DFT results

Task: estimate the r²SCAN result for the coincidence interface of Al-terminated θ-CuAl2(001) with O-terminated α-quartz SiO2(0001) (matched at 3:5 surface cells, rotated by 15°, SiO2 strained by 3.5% and -0.4%) (remark: not checked against measurements; an idealized interface; the partner is strained, as a thick film wouldn't be; a lower structure may exist; the partner has distorted; the bare oxygen-rich face may have a lower form).
Answer: work of cleaving inside the CuAl2, leaving its interfacial layer attached 2.42 J m-2